{"formula": "Mo", "sg": "Im-3m", "case": "randomly distributed substitutional I on Mo sites, N_defects/N_sites = 6.0/100", "xc": "PBEsol", "shortest distance from I to the nearest I [Å]": 3.05, "shortest distance from I to the nearest Mo [Å]": 2.58, "shortest distance from Mo to the nearest Mo [Å]": 2.57}